Simulation summary

At the r²SCAN+rVV10 level, the band of the symmetric Si-C stretch of CH3 bonded to Si (mixed with the symmetric Si-O stretch of O bonded to two Si; one mode per cell) at the reacting site before the step O-SiMe3* + SiH2Cl2 → O-SiH2Cl* + SiMe3Cl (earlier: SiMe3(NMe2) binds at O-H and loses NMe2 as HNMe2) on α-cristobalite SiO2(101) with 4.9 single silanols per nm² (1.6 nm² cell) (remark: not checked against measurements; less sure, as it couples to atoms that were held) shows an integrated IR absorption intensity per cell, polarised along the surface normal of 6.4 km/mol. According to BEEF-vdW on rev-vdW-DF2 geometries, an ordered monolayer of the amine C4H11N (R-NH2 → RNH2*, R = butyl) on bare WC(0001), ending in W (5.47 molecules per nm², 2 per cell) (remark: this kind of calculation missed its lab check; such changes were mostly too negative) has a ΔΦ of -3.02 eV. At the DD-r²SCAN level, an Y-for-Hf substitution neighboring the H interstitial in monoclinic hafnium oxide (in its lowest form at each charge) (remark: the pair may not be bound; not checked against measurements) shows an Ω$_{rel}$ for q = -2 with E$_{F}$ at the valence-band maximum of 11.9 Å3, a relaxation volume (charge state -2, electron reservoir at the CBM) of 9.4 Å3, a linear strain dependence of the formation energy under in-plane biaxial tension on (001), defect charge -2, Fermi level pinned at the valence band edge of -194 meV/% and a strain coefficient of the formation energy for uniaxial stress along [100], tension positive, charge state q = -2, E$_{F}$ = VBM of -145 meV/%. According to LAK on r²SCAN geometries, an In atom (bonded to 6 O at 2.09 to 2.52 Å) in In-Ga-Zn oxide (amorphous, 2:1:3 metal atomic ratio) (defect-free, quenched sample 3) (remark: such values missed their lab check, which had only other elements; a learned potential made the glass) has a C_Q(¹¹⁵In) of 210 MHz.